First-principles data

r2SCAN run on As₂C₂Ca [#2] finished: density = 3.96 g/cm³, energy above competing phases = 72 meV/atom, cohesive energy = 5.07 eV/atom, states at Fermi level = 0.12 per eV per atom
r2SCAN run on AlO₅SbSr₂ [#29] finished: density = 4.65 g/cm³, energy above competing phases = 36 meV/atom, cohesive energy = 5.41 eV/atom